Simulation summary

r²SCAN predicts that the (112) face of β1-PdZn has a work function Φ of 4.48 eV.
r²SCAN gives the (121) face of TbScS3 [Pnma, No. 62] (remark: 4f levels left out) an ionization energy of 6.18 eV.
HSE gives ZnIn2GeN4 [I-42m] a calculated minimum direct band gap of 1.57 eV.
r2SCAN+U gives BiCo8O4(PO4)3F4 [P1] an atomic volume of 11.7 Å^3/atom.
r²SCAN predicts that AgZn2GaO4 [I-42m, No. 121] has an elongation of the Wulff shape of 1.16, a Wulff shape flatness of 1, a dominant facet family's share of the equilibrium crystal shape (ECS) area of 74 %, a weighted surface energy γ̄ (Wulff shape) of 0.956 J/m^2, a formation energy at a particle size of 5 nm of -1.351 eV per atom and a sphericity of the Wulff shape of 0.90.
r²SCAN gives W2Mn3Si [P63/mmc] a formation energy from the elements of -0.14 eV per atom.
r2SCAN+rVV10 predicts that the (100) surface of BaAg2GeS4 [I-42m] has a surface energy σ of 0.50 J/m^2.
r²SCAN gives U3Ni3Bi4 [I-43d, No. 220] (remark: the magnetic order is undecided) a largest atom-resolved magnetic moment of 2.21 μB and a saturation magnetic polarisation Js of 0.00 T.
r2SCAN+rVV10 gives BaCuSn3 [I4mm, No. 107] a ΔE vs. competing phases of -17 meV atom⁻¹ and an electronic DOS g(EF) of 0.24 per eV per atom.
r2SCAN+rVV10 gives Ba2TeSe3 [Immm] a shear elastic modulus of 18 GPa and a modulus of elasticity of 48 GPa.
RPBE gives the (001) face of ThCr2Si2-type SrCo2Si2 an adsorption energy of OH calculated with the RPBE functional of -1.29 eV, an Ead of Cl using RPBE of -2.46 eV and a difference in adsorption energy (Cl minus OH) calculated with the RPBE functional of -1.166 eV.
r²SCAN gives BaSrLa8Si6O26 [P3] an atomic volume of 14.3 Å^3/atom.
r²SCAN predicts that Nb5Cu4Si4 [I4/m, No. 87] has a lowest E_f (antisite pair) of 2.05 eV.
r2SCAN+rVV10 predicts that the (0001) surface of Ba3OsN3 [P63/m] has an E_vac − E_CBM (semilocal DFT) of 2.32 eV and an ionisation potential from a semi-local functional of 2.71 eV.
derived from HSE06, and from the study of self-trapping (r2SCAN, with the carrier's self-interaction removed), with any spin-orbit correction gives β-CaSiO3 [P-1, No. 2] a calculated separation of the self-trapped hole level from the CBM (any SOC correction included in the gap) of 4.09 eV.
r²SCAN gives the (112) face of Co3Ni8 [C2/m, No. 12] a surface energy σ of 2.45 J/m^2.
the study of adsorption in HSE06 (starting from r2SCAN+rVV10's structures) predicts that the (010) face of Cs3GeSe3 [C2/c, No. 15] (slab: large) has an adsorption energy E_ads of CO calculated with the HSE06 hybrid functional of -0.14 eV.
r²SCAN gives Sc16Co24Ir7Ag [C2/m, No. 12] a formation energy from the elements of -0.44 eV per atom.
HSE predicts that InAsO3 [Pnma, No. 62] has a calculated bandgap energy of 3.30 eV.
r2SCAN, against HSE06's band edges gives Na(i) in sinoite (Si2ON2) a donor ionization energy of 0.98 eV, an acceptor CTL w.r.t. VBM of 5.63 eV and a deepest defect level measured from the nearest band edge of 0.98 eV.
r²SCAN gives Mg3CdS4 [P-43m] a calculated bandgap energy of 3.29 eV.
HSE predicts that CaYO(BO3) [Pnma, No. 62] has a calculated minimum direct band gap of 6.11 eV.
r²SCAN gives Re5Co [Cmmm, No. 65] a net spin moment of 0.00 μ_B/atom.
r²SCAN predicts that the (100) face of Mg7NiTa16O48 [Fmmm, No. 69] has a surface energy σ of 1.26 J/m^2.